DFT results

Compound	System	Functional	Remark	Result
α-quartz SiO2(10-10) carrying 7.6 nm⁻² of vicinal silanols	Zr atom (bonded to 4 Cl, and to O of the surface) of intact adsorbed ZrCl4, surface concentration Γ = 0.76 nm⁻²	PBEsol ΔSCF on r2SCAN+rVV10 geometries	not checked against measurements; less sure for a transition metal in a compound	core-level Zr 3d5/2 binding-energy shift (relative to Zr bonded to 4 Cl in gaseous ZrCl4) -0.96 eV
bare monoclinic ZrO2(001)	surface Zr atom (bonded to 6 O, and to Cl of the adsorbate; 1.1 Å below the adsorbate-free surface's top heavy atom) beside reacted SiMe3Cl (split into C3H9Si (on O) and Cl (on Zr)), coverage 0.93 per nm²	PBEsol ΔSCF on r2SCAN+rVV10 geometries	its lab check passed, but had no case like this; the surface is metastable, as it has a lower form; other products may be lower; less sure for a transition metal in a compound	core-level Zr 3d5/2 binding-energy shift (relative to the substrate's own line) -0.12 eV